Relaxed structures from a DFT study of Ca on Al's site in ScAl7N8 (Cm)

They can include metastable forms and reference structures, such as a clean host or a free molecule. Learned potentials proposed many of the starting structures, and made any amorphous part.

A periodic cell (Al27CaN32Sc4, charge +3), relaxed in r2SCAN with forces of up to 0.28 eV/Å left:
64
Lattice="-5.0116 6.3218 5.4805 5.0116 6.3218 -5.4805 -5.0257 6.3218 -5.484" pbc="T T T"
Al -0.014 11.001 -8.173
N -0.681 9.402 -7.45
Al -2.56 9.451 -7.355
Al -2.491 12.53 -7.229
Al -3.29 15.794 -7.244
N -0.621 12.402 -7.143
Al -0.024 6.297 -5.455
N -3.081 9.497 -5.512
Sc -0.073 9.505 -5.522
N 1.974 9.503 -5.506
N -2.926 6.331 -5.448
N -3.039 12.634 -5.423
Al 0.006 12.61 -5.415
N -3.062 15.794 -5.406
Al -4.997 15.788 -5.238
Al 2.459 7.909 -4.648
Al -2.501 7.956 -4.595
Al -2.473 11.042 -4.625
N -0.619 7.811 -4.522
N -5.655 10.926 -4.521
N -5.613 14.233 -4.463
Al -2.462 14.196 -4.528
N -0.636 11.143 -4.448
N -5.626 17.32 -4.448
Al -4.928 11.248 -2.929
Al -0.038 4.738 -2.776
Al 0.018 7.791 -2.811
Al 0.013 11.164 -2.764
N -3.121 4.744 -2.732
N 1.856 4.741 -2.693
N 1.981 7.86 -2.714
Ca -5.526 8.068 -2.657
N -3.052 8.294 -2.701
N -3.035 10.885 -2.703
Al -4.989 14.205 -2.72
N -3.092 14.208 -2.716
N -3.927 9.638 -2.366
N -0.756 6.338 -2.012
N -0.682 12.645 -1.966
N -0.581 3.179 -1.886
Al -2.478 3.173 -1.832
Al -2.625 6.293 -1.783
N -0.277 9.469 -1.753
Al -7.476 12.625 -1.798
N -5.546 12.565 -1.829
Al -2.511 12.71 -1.744
Al -2.134 9.492 -1.563
Al -0.002 3.143 -0.077
Sc -0.081 6.301 -0.073
Sc -4.86 9.516 -0.09
N -3.113 12.601 0.026
N -3.055 6.317 0.054
N -2.831 9.476 0.145
N -0.715 1.656 0.698
Al -2.515 4.694 0.942
N -5.574 7.878 0.901
N -5.592 11.084 0.922
Al -2.469 7.863 1.032
Al -7.477 11.074 0.958
Al -2.466 11.089 1.035
Al -5.025 7.908 2.718
N -3.081 4.739 2.775
N -3.121 7.836 2.795
Sc -4.993 6.304 5.459

A periodic cell (Al27CaN32Sc4, charge +3, atomic moments summing to 1.4 μB), relaxed in r2SCAN with forces of up to 0.30 eV/Å left:
64
Lattice="-5.0116 6.3218 5.4805 5.0116 6.3218 -5.4805 -5.0257 6.3218 -5.484" pbc="T T T"
Al 0.008 11.004 -8.18
N -0.678 9.434 -7.447
Al -2.548 9.477 -7.346
Al -2.453 12.553 -7.268
Al -3.234 15.751 -7.255
N -0.595 12.425 -7.169
Al 0.014 6.306 -5.468
N -3.054 9.473 -5.461
Sc -0.1 9.485 -5.518
N 1.95 9.453 -5.523
N -2.995 6.311 -5.429
N -2.982 12.623 -5.438
Al -0.004 12.61 -5.429
N -3.055 15.784 -5.424
Al -5.022 15.786 -5.289
Al -2.461 7.879 -4.561
Al 2.489 7.898 -4.61
N -5.696 10.922 -4.57
Al -2.488 11.049 -4.58
N -0.577 7.784 -4.509
N -5.629 14.248 -4.476
Al -2.459 14.194 -4.538
N -5.623 17.297 -4.452
N -0.62 11.138 -4.421
Al 0.001 4.714 -2.775
Al 0.034 7.772 -2.789
Al -5.736 11.271 -2.82
N -3.093 4.698 -2.733
N 1.887 4.736 -2.717
N -2.75 7.902 -2.682
N 2.007 7.85 -2.721
Ca -5.16 8.061 -2.66
Al 0.04 11.14 -2.744
Al -4.992 14.241 -2.734
N -3.091 14.207 -2.738
N -3.07 10.922 -2.608
N -4.235 10.255 -2.204
N -0.629 6.278 -1.955
N -0.657 12.634 -1.979
N -0.571 3.165 -1.879
Al -2.474 3.14 -1.843
Al -2.52 6.232 -1.808
N -0.258 9.473 -1.783
N -5.644 12.74 -1.78
Al -2.526 12.693 -1.795
Al -2.238 9.396 -1.697
Al -7.545 12.772 -1.726
Al 0.012 3.138 -0.072
Sc -4.908 9.534 -0.082
N -3.067 6.303 0.029
Sc -0.011 6.295 -0.011
N -3.075 12.593 0.007
Sc -0.045 12.625 -0.008
N -2.859 9.453 0.061
N -0.69 1.675 0.747
Al -2.55 4.676 0.809
N -5.578 7.872 0.899
N -5.597 11.106 0.926
Al -2.483 7.863 0.995
Al -7.492 11.059 0.955
Al -2.461 11.05 0.993
Al -5.038 7.912 2.708
N -2.844 4.733 2.784
N -3.148 7.888 2.769

A periodic cell (Al27CaN32Sc4, atomic moments summing to 0.7 μB), relaxed in r2SCAN with forces of up to 0.15 eV/Å left:
64
Lattice="-5.0116 6.3218 5.4805 5.0116 6.3218 -5.4805 -5.0257 6.3218 -5.484" pbc="T T T"
Al 0.043 10.951 -8.23
N -0.656 9.43 -7.441
Al -2.533 9.465 -7.345
Al -2.529 12.58 -7.275
Al -2.586 15.868 -7.289
N -0.644 12.276 -7.096
N -2.925 6.34 -5.496
Al 0.023 6.331 -5.473
Al -4.984 9.491 -5.521
N -3.023 9.485 -5.483
Sc -0.043 9.502 -5.502
N 2.013 9.517 -5.507
N -2.988 12.639 -5.451
Al -4.998 15.816 -5.438
N -3.065 15.817 -5.433
Al 2.507 7.922 -4.61
N -0.524 7.824 -4.506
Al -2.421 7.893 -4.533
N -5.603 10.946 -4.49
Al -2.491 11.067 -4.523
Al -2.472 14.217 -4.544
N -5.61 14.327 -4.494
N -5.607 17.313 -4.486
N -0.618 11.134 -4.445
Al -4.967 14.237 -2.753
N -3.072 4.742 -2.727
N 1.925 4.729 -2.747
Al 0.034 4.766 -2.749
Ca -5.133 7.87 -2.66
N -2.859 7.918 -2.721
Al 0.043 7.892 -2.731
N 2.018 7.889 -2.718
N -3.083 11.049 -2.716
Al -4.983 11.116 -2.733
Al 0.029 11.084 -2.721
N -3.068 14.246 -2.731
N -0.64 12.645 -1.975
N -0.527 3.185 -1.877
N -0.554 6.314 -1.92
Al -2.435 3.171 -1.831
Al -2.442 6.328 -1.848
Al -2.388 9.482 -1.829
N -0.463 9.499 -1.803
N -5.763 9.775 -1.783
Al -2.511 12.647 -1.846
Al -7.454 12.66 -1.842
N -5.543 12.696 -1.838
N -3.011 6.321 0.012
Sc -0.023 6.32 0.025
Sc -4.993 9.534 0.045
N -2.92 9.49 -0.009
N -3.058 12.626 -0.006
Al -4.958 6.274 0.118
N -0.671 1.675 0.711
Al -2.464 4.716 0.944
Al -2.461 7.924 0.938
Al -7.48 11.098 0.939
Al -2.457 11.062 0.933
N -5.602 7.809 0.955
N -5.61 11.193 0.999
N -3.1 4.791 2.739
Al -5 7.89 2.73
N -3.095 7.888 2.737
Sc -4.994 6.322 5.424

A periodic cell (Al27CaN32Sc4, charge +2, atomic moments summing to 0.7 μB), relaxed in r2SCAN with forces of up to 0.33 eV/Å left:
64
Lattice="-5.0116 6.3218 5.4805 5.0116 6.3218 -5.4805 -5.0257 6.3218 -5.484" pbc="T T T"
Al 0.019 11.014 -8.18
N -0.669 9.438 -7.451
Al -2.54 9.471 -7.345
Al -2.462 12.553 -7.271
Al -3.252 15.746 -7.259
N -0.609 12.422 -7.172
Sc 4.976 6.318 -5.477
N -3.051 9.461 -5.463
Sc -0.101 9.486 -5.516
N 1.952 9.457 -5.526
N -2.987 6.315 -5.435
N -2.979 12.621 -5.439
Al -0.007 12.604 -5.436
N -3.064 15.786 -5.424
Al -5.038 15.789 -5.303
Al 2.481 7.901 -4.599
N -5.697 10.928 -4.582
Al -2.512 11.041 -4.562
N -0.562 7.785 -4.531
Al -2.45 7.871 -4.511
Al -2.456 14.195 -4.546
N -5.624 14.25 -4.475
N -5.612 17.304 -4.454
N -0.635 11.137 -4.418
Al 0.014 4.711 -2.77
Al -0.021 7.764 -2.786
Al -5.698 11.28 -2.835
N -3.083 4.704 -2.731
N 1.899 4.723 -2.725
N 1.971 7.844 -2.722
N -2.809 7.906 -2.688
Al 0.034 11.135 -2.744
Al -4.984 14.246 -2.737
N -3.082 14.201 -2.737
Ca -5.124 8.072 -2.64
N -3.074 10.918 -2.602
N -4.287 10.297 -2.122
N -0.648 12.635 -1.974
N -0.565 3.153 -1.883
N -0.605 6.247 -1.94
Al -2.468 3.144 -1.844
Al -2.495 6.279 -1.842
N -0.267 9.478 -1.786
Al -2.518 12.675 -1.794
N -5.643 12.752 -1.79
Al -2.288 9.374 -1.726
Al -7.539 12.758 -1.734
Al 0.014 3.136 -0.069
Sc -4.88 9.541 -0.073
N -3.068 6.302 0.017
Sc -0.004 6.294 -0.02
Al -4.992 12.63 0.009
N -3.069 12.591 0.007
N -2.838 9.45 0.067
N -0.7 1.682 0.759
Al -2.546 4.683 0.808
N -5.577 7.866 0.894
N -5.595 11.109 0.927
Al -2.477 7.855 0.986
Al -2.448 11.049 0.991
Al -7.49 11.063 0.954
Al -5.032 7.906 2.701
N -2.866 4.731 2.777
N -3.141 7.881 2.764

A periodic cell (Al55CaN64Sc8, charge -1), relaxed in r2SCAN:
128
Lattice="-10.0372 -6.3218 -0.0035 10.0372 -6.3218 0.0035 0.0141 -6.3218 10.9645" pbc="T T T"
N -2.927 -9.484 0.008
Al 0.04 -9.493 0.023
Sc 5.02 -9.425 0.01
N -2.656 -6.322 0.014
Sc -0.13 -6.322 0.002
N 2.003 -6.322 0
Al 5.037 -6.322 0.038
N 6.99 -6.322 0.023
N -2.927 -3.16 0.008
Al 0.041 -3.15 0.023
Sc 5.02 -3.219 0.01
Al -2.453 -11.059 0.944
Al 2.523 -7.877 0.941
Al 7.584 -7.907 0.948
Al 2.523 -4.766 0.941
N -0.569 -10.995 0.983
Al 2.546 -11.025 0.971
N -0.522 -8.042 1.025
Al -7.491 -7.94 0.967
Al -2.393 -7.938 0.963
N 4.411 -7.776 1.006
N 4.41 -4.867 1.006
Al -2.394 -4.706 0.963
N -0.522 -4.602 1.025
N -0.569 -1.649 0.983
N -5.681 -8.077 1.13
N -5.681 -4.567 1.129
Al -4.998 -11.08 2.755
N -3.079 -11.076 2.754
Al 0.02 -11.05 2.757
N 1.913 -11.05 2.779
Al 5.056 -11.039 2.788
Al -10.017 -7.916 2.753
N -8.125 -7.915 2.775
Al -4.982 -7.926 2.784
N -3.066 -7.887 2.762
Al 0.06 -7.929 2.769
N 1.96 -7.92 2.776
Al 5.039 -7.885 2.759
N 6.958 -7.89 2.758
N -3.066 -4.757 2.761
Al 0.06 -4.715 2.769
N 1.96 -4.724 2.776
N -5.635 -6.321 3.535
Al 2.512 -12.644 3.635
Al -2.506 -9.483 3.643
N -0.628 -9.487 3.553
Al 7.531 -9.482 3.646
N 4.407 -6.322 3.57
N -0.628 -3.157 3.553
Al -2.451 -12.644 3.661
N -0.538 -12.644 3.668
Al -7.444 -9.475 3.663
N -5.529 -9.498 3.706
Al 2.593 -9.49 3.667
N 4.508 -9.467 3.71
Al -2.428 -6.322 3.659
N -0.507 -6.322 3.67
Al 2.527 -6.322 3.653
Sc -5.032 -12.643 5.507
N -2.953 -12.644 5.487
Al 0.044 -12.644 5.505
N 1.998 -12.644 5.497
N -7.976 -9.474 5.48
Al -4.965 -9.468 5.509
N -3.015 -9.478 5.502
Sc -0.003 -9.478 5.482
N 2.061 -9.492 5.483
Al 5.072 -9.497 5.512
N 7.022 -9.488 5.505
Sc 10.034 -9.487 5.486
Sc -5.018 -6.322 5.473
N -2.948 -6.322 5.482
Al 0.044 -6.322 5.519
N 1.997 -6.322 5.508
Al -2.455 -14.21 6.426
Al 2.566 -14.238 6.426
Al -2.455 -11.077 6.426
Al 7.574 -11.081 6.436
Al -7.476 -11.036 6.423
Al 2.565 -11.05 6.425
N -5.601 -10.927 6.42
N 4.436 -8.038 6.424
Al -2.463 -7.884 6.433
Al 2.561 -7.93 6.426
N -0.573 -14.132 6.46
N -0.573 -11.155 6.46
N 4.449 -10.981 6.475
N -5.588 -7.984 6.471
N -0.585 -7.804 6.474
N -0.585 -4.84 6.474
N -3.066 -14.237 8.235
Al 0.064 -14.214 8.215
N 1.962 -14.216 8.231
N -8.121 -11.06 8.221
N -3.066 -11.051 8.235
Al 0.064 -11.074 8.214
N 1.962 -11.072 8.23
N 6.962 -11.051 8.249
Al -4.99 -11.035 8.165
Al 5.047 -11.046 8.239
Al -4.99 -7.919 8.235
N -3.075 -7.915 8.246
Al 0.026 -7.889 8.231
N 1.916 -7.906 8.224
Al 5.048 -7.93 8.169
Al 0.026 -4.755 8.231
N -5.618 -12.644 8.808
N -0.556 -12.644 8.969
N -5.638 -9.493 9.017
N 4.399 -9.472 9.021
N -0.617 -6.322 9.043
Al -2.431 -15.798 9.143
N -0.518 -15.798 9.14
Al 2.519 -15.811 9.121
Al -7.447 -12.644 9.064
Al -2.427 -12.644 9.097
Al 7.535 -12.644 9.141
Al -2.431 -9.489 9.143
N -0.518 -9.489 9.14
Al 2.519 -9.477 9.121
Al 2.561 -12.644 9.156
N 4.492 -12.644 9.156
N 1.976 -15.794 10.963
Sc -9.95 -12.644 10.953
N -7.854 -12.644 10.953
Ca -4.983 -12.644 10.961
N 1.977 -9.494 10.963

A periodic cell (Al27CaN32Sc4, charge +3), relaxed in HSE06 with forces of up to 0.25 eV/Å left:
64
Lattice="-5.0116 6.3218 5.4805 5.0116 6.3218 -5.4805 -5.0257 6.3218 -5.484" pbc="T T T"
Al 0.027 11.05 -8.02
N -0.651 9.456 -7.384
Al -2.568 15.821 -7.386
N -0.555 12.664 -7.265
Al -2.506 9.411 -7.241
Al -2.446 12.684 -7.225
N -2.884 6.296 -5.456
N 2.051 9.414 -5.474
N -3.143 9.476 -5.462
N -3.072 12.667 -5.462
Al -4.975 15.773 -5.511
N -2.941 15.811 -5.46
Ca -0.376 6.275 -5.394
Sc -0.02 9.521 -5.441
N -5.657 10.94 -4.56
Al -2.524 11.079 -4.58
N -5.717 14.425 -4.55
N -5.663 7.932 -4.494
Al 2.509 7.912 -4.466
Al -2.551 7.979 -4.46
N -0.639 11.213 -4.53
Al -2.492 14.164 -4.51
N -5.256 17.327 -4.439
N -0.731 8.092 -4.321
Al -5.021 11.042 -2.803
N -3.116 11.026 -2.787
Al -0.04 11.092 -2.775
Al -5.042 14.254 -2.785
Al -5.026 7.903 -2.712
N -3.139 7.923 -2.658
Al -0.003 7.94 -2.685
N 1.9 7.872 -2.698
N -3.118 14.221 -2.725
N -3.089 4.72 -2.626
N 2.064 4.737 -2.612
Al 0.236 4.721 -2.408
N -5.662 12.644 -2.128
N -0.606 6.274 -2
N -5.69 9.48 -1.955
N -0.672 12.672 -1.98
N -0.549 3.152 -1.862
Al -2.467 9.523 -1.875
Al -7.506 12.623 -1.944
Al -2.544 12.585 -1.926
Al -2.465 3.123 -1.813
Al -2.513 6.332 -1.835
N -0.555 9.527 -1.771
Al -0.038 3.131 0.038
Al -4.979 6.355 0.033
N -3.022 6.365 0.024
Sc -5.366 9.581 -0.022
N -3.002 9.751 0.014
N -2.916 12.262 0.002
Sc -0.124 6.357 0.05
N -3.84 11.013 0.12
Al -2.497 4.709 0.929
N -5.597 7.867 0.94
Al -2.558 7.952 0.986
Al -8.204 11.058 1.015
Al -2.128 10.992 1.189
N -3.157 4.733 2.718
Al -5.021 7.895 2.706
N -3.142 7.909 2.762
Sc -5.005 6.402 5.375

A periodic cell (Al27CaN32Sc4, charge -1), relaxed in HSE06:
64
Lattice="-5.0116 6.3218 5.4805 5.0116 6.3218 -5.4805 -5.0257 6.3218 -5.484" pbc="T T T"
Al 0.02 11.036 -8.179
N -0.646 9.459 -7.414
Al -2.525 9.475 -7.326
Al -2.467 12.642 -7.305
N -0.55 12.642 -7.292
Al -2.525 15.809 -7.326
Ca 0.008 6.32 -5.476
N 2.339 6.32 -5.47
Al -4.979 9.464 -5.462
N -3.06 9.501 -5.482
Sc -0.019 9.507 -5.469
N 2.057 9.455 -5.471
N -2.985 12.642 -5.484
Al -4.979 15.82 -5.462
N -3.06 15.784 -5.482
N -5.616 10.937 -4.558
N -5.616 14.347 -4.558
Al -2.519 7.923 -4.508
Al 2.625 7.922 -4.522
N -5.534 8.006 -4.458
Al -2.476 11.077 -4.549
N -0.6 11.175 -4.51
Al -2.476 14.207 -4.549
N -5.534 17.279 -4.458
N -0.7 8.058 -4.343
Al -5.014 11.038 -2.803
Al 0.025 11.071 -2.758
Al -5.014 14.246 -2.803
N -3.103 4.722 -2.674
Al 0.013 4.709 -2.686
N 1.937 4.753 -2.725
Al -4.991 7.926 -2.698
N -3.103 7.918 -2.674
Al 0.013 7.931 -2.687
N 1.938 7.887 -2.725
N -3.084 11.052 -2.734
N -3.084 14.232 -2.734
N -5.65 12.642 -2.144
N -0.567 12.642 -1.98
N -0.614 6.32 -1.924
N -5.658 9.503 -1.933
Al -7.495 12.642 -1.888
Al -2.44 12.642 -1.866
Al -2.442 3.144 -1.813
N -0.532 3.113 -1.782
Al -2.506 6.32 -1.833
Al -2.442 9.497 -1.813
N -0.532 9.528 -1.782
Al -4.985 6.32 0.026
N -3.029 6.32 0.023
Sc -0.023 6.32 0.016
Sc -5.031 9.455 0.012
N -2.954 9.507 0.01
N -7.949 12.642 -0.007
Sc -0.067 12.642 -0.005
Al -2.462 4.709 0.935
Al -2.462 7.931 0.935
N -5.612 7.788 0.97
Al -7.531 11.039 0.973
Al -2.387 11.04 0.959
N -5.712 10.905 1.137
N -3.099 4.727 2.729
Al -4.987 7.891 2.723
N -3.099 7.914 2.729

A periodic cell (Al27CaN32Sc4, charge +1, net moment 2 μB), relaxed in HSE06:
64
Lattice="-5.0116 6.3218 5.4805 5.0116 6.3218 -5.4805 -5.0257 6.3218 -5.484" pbc="T T T"
Al 0.014 11.056 -8.171
N -0.648 9.469 -7.406
Al -2.534 9.476 -7.313
Al -2.464 12.642 -7.291
N -0.549 12.642 -7.279
Al -2.534 15.809 -7.313
Sc -4.95 6.32 -5.463
N 2.304 6.32 -5.471
Al -4.984 9.459 -5.472
N -3.061 9.491 -5.467
Sc -0.011 9.536 -5.458
N 2.059 9.463 -5.471
N -2.992 12.642 -5.473
Al -4.984 15.825 -5.473
N -3.061 15.793 -5.467
Al -2.481 11.077 -4.554
Al -2.481 14.207 -4.554
Al -2.474 7.942 -4.494
N -5.556 7.975 -4.473
Al 2.609 7.977 -4.481
N -5.631 10.939 -4.545
N -0.613 11.184 -4.479
N -5.631 14.345 -4.545
N -5.556 17.309 -4.473
N -0.648 8.034 -4.366
Al -4.975 10.941 -2.836
Al -4.975 14.343 -2.836
N -3.105 4.723 -2.69
Al 0.023 4.723 -2.686
N 1.942 4.752 -2.712
Al -4.997 7.907 -2.691
N -3.105 7.918 -2.69
Al 0.023 7.917 -2.686
N 1.942 7.888 -2.712
N -3.086 11.05 -2.721
Al 0.006 11.054 -2.738
N -3.086 14.235 -2.721
N -5.681 12.642 -2.285
N -0.62 6.32 -1.924
N -5.66 9.493 -1.926
Al -7.583 12.642 -1.918
Al -2.437 12.642 -1.924
N -0.576 12.642 -1.906
N -0.534 3.129 -1.782
Al -2.435 3.161 -1.808
Al -2.509 6.32 -1.835
Al -2.436 9.479 -1.808
N -0.534 9.511 -1.782
Ca -5.093 12.642 -0.088
Al -4.989 6.32 0.041
N -3.032 6.32 0.024
Sc -0.025 6.32 0.008
Sc -5.023 9.426 0.022
N -2.952 9.499 0.01
N -7.845 12.642 -0.03
Al -2.483 4.719 0.934
Al -2.483 7.921 0.934
N -5.625 7.778 1.001
Al -7.486 11.021 0.986
Al -2.402 10.986 0.999
N -5.66 10.928 1.114
N -3.113 4.728 2.734
Al -5.006 7.908 2.743
N -3.113 7.913 2.734

A periodic cell (Al27CaN32Sc4, net moment 1 μB), relaxed in HSE06:
64
Lattice="-5.0116 6.3218 5.4805 5.0116 6.3218 -5.4805 -5.0257 6.3218 -5.484" pbc="T T T"
Al 0.018 11.039 -8.173
N -0.645 9.455 -7.399
Al -2.531 9.476 -7.32
Al -2.466 12.636 -7.3
N -0.55 12.636 -7.286
Al -2.531 15.796 -7.32
N 2.307 6.315 -5.469
Sc 4.942 6.314 -5.466
Al -4.981 9.456 -5.467
N -3.062 9.495 -5.473
Sc -0.01 9.511 -5.455
N 2.063 9.454 -5.47
N -2.982 12.636 -5.476
Al -4.98 15.816 -5.467
N -3.061 15.777 -5.473
Al -2.511 7.921 -4.504
Al 2.61 7.915 -4.517
N -5.543 8.006 -4.453
N -5.623 10.946 -4.542
Al -2.474 11.072 -4.548
N -0.605 11.171 -4.499
Al -2.474 14.2 -4.548
N -5.623 14.326 -4.542
N -5.542 17.266 -4.453
N -0.684 8.025 -4.362
Al -4.973 10.946 -2.829
Al 0.015 11.054 -2.752
Al -4.972 14.326 -2.829
N -3.104 4.716 -2.678
Al 0.019 4.716 -2.694
N 1.939 4.747 -2.719
Al -4.994 7.911 -2.692
N -3.105 7.912 -2.679
Al 0.019 7.913 -2.694
N 1.94 7.88 -2.719
N -3.081 11.05 -2.719
N -3.081 14.222 -2.719
N -5.697 12.636 -2.26
N -0.545 12.636 -1.964
N -0.619 6.314 -1.924
N -5.657 9.495 -1.918
Al -7.615 12.636 -1.89
Al -2.416 12.636 -1.851
Al -2.436 3.15 -1.807
N -0.531 3.119 -1.784
Al -2.509 6.315 -1.833
Al -2.435 9.478 -1.807
N -0.531 9.509 -1.784
Ca -5.041 12.636 -0.07
Al -4.986 6.314 0.032
N -3.03 6.314 0.027
Sc -0.013 6.314 0.004
Sc -5.021 9.439 0.026
N -2.948 9.496 0.011
N -7.932 12.636 -0.02
Al -2.476 4.705 0.935
Al -2.476 7.923 0.934
N -5.616 7.78 0.982
Al -7.523 11.029 0.977
Al -2.401 11.036 0.963
N -5.695 10.924 1.119
N -3.105 4.718 2.731
Al -4.996 7.896 2.728
N -3.105 7.911 2.731

A periodic cell (Al27CaN32Sc4, charge +2, net moment 1 μB), relaxed in HSE06 with forces of up to 0.14 eV/Å left:
64
Lattice="-5.0116 6.3218 5.4805 5.0116 6.3218 -5.4805 -5.0257 6.3218 -5.484" pbc="T T T"
Al 0.051 11.048 -8.138
Al -2.495 9.473 -7.342
N -0.596 9.459 -7.326
Al -2.432 12.641 -7.275
N -0.534 12.643 -7.287
Al -4.935 9.445 -5.506
N -2.937 9.434 -5.458
N 1.922 9.364 -5.476
N -2.961 12.647 -5.458
Al -4.939 15.841 -5.511
N -2.953 15.853 -5.462
Sc -0.171 9.361 -5.365
Sc -5.042 12.639 -5.238
N -5.661 10.829 -4.588
N -0.573 11.11 -4.568
Al -2.457 14.222 -4.552
N -5.662 14.45 -4.6
Al -2.744 7.771 -4.537
Al 2.698 7.929 -4.502
Al -2.463 11.076 -4.55
N -5.453 8.015 -4.445
N -5.462 17.266 -4.445
N -0.798 5.607 -4.19
N -0.823 7.009 -4.159
Al -5.043 10.977 -2.859
Al -5.049 14.314 -2.878
Al 0.075 11.046 -2.805
N -3.058 4.743 -2.675
N 1.949 4.765 -2.725
Al -4.961 7.917 -2.653
N -3.059 7.894 -2.673
N 1.948 7.871 -2.727
N -3.1 11.066 -2.746
N -3.106 14.213 -2.742
Al 0.059 4.847 -2.533
Al 0.06 7.784 -2.526
N -5.702 12.643 -2.343
N -0.506 12.645 -2.111
Al -7.538 12.641 -1.969
Al -2.323 12.636 -1.985
N -0.54 3.162 -1.87
Al -7.507 9.487 -1.859
N -0.538 9.477 -1.884
Al -2.486 3.131 -1.816
N -5.61 9.499 -1.847
Al -2.483 9.506 -1.819
Al -2.484 6.318 -1.747
N -0.591 6.314 -1.647
Ca -4.609 12.754 -0.476
N -8.121 12.641 -0.139
Sc -0.191 12.639 -0.07
Al -4.975 6.337 0.016
N -3.076 9.587 -0.002
N -2.467 12.639 -0.034
N -3.051 6.319 0.064
Sc -5.161 9.659 0.104
Al -2.511 4.661 0.904
N -5.58 7.893 0.909
Al -2.513 7.979 0.9
Al -7.743 11.188 0.939
Al -2.325 11.033 0.971
N -3.078 4.684 2.704
Al -4.939 7.925 2.673
N -3.078 7.955 2.703

A periodic cell (Al27CaN32Sc4, charge +3), relaxed in DD-RSH-CAM with forces of up to 0.18 eV/Å left:
64
Lattice="-5.0116 6.3218 5.4805 5.0116 6.3218 -5.4805 -5.0257 6.3218 -5.484" pbc="T T T"
Al 0.024 11.051 -8.028
N -0.651 9.459 -7.382
Al -2.568 15.821 -7.374
N -0.558 12.663 -7.263
Al -2.504 9.414 -7.242
Al -2.447 12.688 -7.223
N -2.889 6.298 -5.46
N 2.049 9.418 -5.473
N -3.138 9.474 -5.463
N -3.066 12.666 -5.46
Al -4.988 15.776 -5.51
N -2.953 15.815 -5.456
Ca -0.364 6.275 -5.41
Al -5.058 9.452 -5.44
Sc -0.022 9.518 -5.438
N -5.657 10.937 -4.567
Al -2.521 11.079 -4.579
N -5.661 7.937 -4.49
Al 2.519 7.938 -4.451
Al -2.544 7.975 -4.458
N -0.639 11.211 -4.529
Al -2.488 14.172 -4.514
N -5.721 14.429 -4.548
N -5.271 17.325 -4.44
N -0.731 8.086 -4.316
Al -5.025 11.039 -2.814
N -3.119 11.029 -2.792
Al -0.037 11.094 -2.776
Al -5.043 14.26 -2.786
Al -5.027 7.904 -2.71
N -3.141 7.922 -2.659
Al -0.005 7.936 -2.683
N 1.898 7.876 -2.694
N -3.118 14.224 -2.729
N -3.095 4.719 -2.63
N 2.058 4.739 -2.61
Al 0.232 4.722 -2.389
N -5.671 12.643 -2.152
N -0.608 6.275 -1.985
N -5.692 9.484 -1.958
N -0.67 12.67 -1.977
N -0.55 3.151 -1.856
Al -2.466 9.527 -1.885
Al -7.51 12.622 -1.95
Al -2.54 12.585 -1.936
Al -2.465 3.126 -1.811
Al -2.517 6.329 -1.834
N -0.559 9.528 -1.773
Al -4.983 6.354 0.037
N -3.024 6.359 0.024
Sc -5.323 9.564 -0.028
N -2.999 9.741 0.004
N -2.909 12.256 -0.014
Sc -0.118 6.361 0.057
N -3.819 11.008 0.117
Al -2.495 4.708 0.932
N -5.599 7.862 0.948
Al -2.554 7.935 0.994
Al -8.211 11.06 1.012
Al -2.146 10.995 1.184
N -3.156 4.729 2.72
Al -5.022 7.895 2.709
N -3.144 7.912 2.765
Sc -5.005 6.398 5.382

A periodic cell (Al27CaN32Sc4, charge -1), relaxed in DD-RSH-CAM:
64
Lattice="-5.0116 6.3218 5.4805 5.0116 6.3218 -5.4805 -5.0257 6.3218 -5.484" pbc="T T T"
Al 0.02 11.034 -8.181
N -0.647 9.459 -7.413
Al -2.526 9.475 -7.327
Al -2.466 12.642 -7.305
N -0.55 12.642 -7.293
Al -2.525 15.809 -7.327
Ca 0.007 6.32 -5.476
N 2.345 6.32 -5.47
Al -4.98 9.465 -5.46
N -3.06 9.501 -5.481
Sc -0.019 9.509 -5.468
N 2.058 9.455 -5.47
N -2.984 12.642 -5.484
Al -4.98 15.819 -5.46
N -3.06 15.783 -5.481
N -5.615 10.936 -4.558
N -5.615 14.348 -4.558
Al -2.516 7.924 -4.506
Al 2.628 7.923 -4.522
N -5.535 8.008 -4.457
Al -2.475 11.079 -4.548
N -0.6 11.176 -4.509
Al -2.475 14.205 -4.548
N -5.535 17.277 -4.457
N -0.701 8.059 -4.341
Al -5.016 11.038 -2.805
Al 0.025 11.073 -2.758
Al -5.016 14.246 -2.805
N -3.105 4.722 -2.673
Al 0.01 4.709 -2.688
N 1.936 4.753 -2.725
Al -4.992 7.928 -2.7
N -3.105 7.919 -2.673
Al 0.01 7.931 -2.688
N 1.936 7.888 -2.725
N -3.084 11.053 -2.733
N -3.084 14.231 -2.733
N -5.652 12.642 -2.148
N -0.566 12.642 -1.98
N -0.616 6.32 -1.924
N -5.658 9.503 -1.933
Al -7.493 12.642 -1.89
Al -2.437 12.642 -1.866
Al -2.441 3.143 -1.813
N -0.532 3.112 -1.781
Al -2.508 6.32 -1.834
Al -2.44 9.497 -1.813
N -0.532 9.528 -1.781
Al -4.988 6.32 0.028
N -3.029 6.32 0.024
Sc -0.022 6.32 0.015
Sc -5.03 9.454 0.013
N -2.954 9.508 0.01
N -7.948 12.642 -0.007
Sc -0.068 12.642 -0.004
Al -2.46 4.708 0.935
Al -2.46 7.932 0.935
N -5.612 7.787 0.971
Al -7.528 11.038 0.974
Al -2.384 11.039 0.959
N -5.713 10.903 1.139
N -3.1 4.726 2.728
Al -4.987 7.889 2.723
N -3.1 7.914 2.728
